Calculated properties

Crystal, Symmetry, System, Method, Result
PtAg2, P-3m1, "(10-11) surface, 11.4 Å thick", r2SCAN+SOC, D(E) averaged from about 0.2 eV below to about 0.2 eV above EF 0.383 states/eV per atom
Mn2Ge, P63/mmc, "(10-10) surface, 14.2 Å thick", DFT-PBEsol, D(E) averaged from about 0.2 eV below to about 0.2 eV above EF 1.005 states/eV per atom; spin polarisation near the Fermi level -18.45 %; largest single-site spin moment (m_max) 3.425 μB
Sr2Ag3ZnAl4, C222, "Li_Ag (4-fold site), 1 out of 9", r2SCAN+SOC, D(E) averaged from about 0.4 eV below to about 0.4 eV above EF 0.434 states/eV per atom
PdAu, Pmma, -, DFT-HSE06, computed bandgap energy 0.00 eV